DFT results

Within HSE06+D3(BJ), the S_O defect near the amorphous Al2O3/1L MoS2 interface (d = 3.6 Å from interface 1 into a-Al2O3, local coordination 3 × Al) (remark: one site in one model; includes a wider rearrangement of the stack; not converged with the cell's size; this method missed its lab check; includes rebonding) is found to have a ΔQ = (Σ mi ΔR_i²)^½ between charge states +2 and 0 of 9.2 amu^½ Å.